Calculated properties

1. Mn2Hg5 (space group #127), (100) surface, t_film = 14.6 Å: r2SCAN meta-GGA surface energy 0.49 J/m²
2. Zr2Pt2AlBi (space group #122), (110) surface, t_film = 6.7 Å: PET-OMat-S+D3(BJ) (machine-learned potential) surface energy 1.95 J/m²
3. Y4ScCu5 (space group #123), (110) surface, t_film = 9.6 Å: DFT (PBEsol) surface energy 1.22 J/m²
4. VSiO3 (space group #15), (001) surface, t_film = 5.0 Å: r2SCAN meta-GGA (remark: not the ground state) surface energy 1.44 J/m²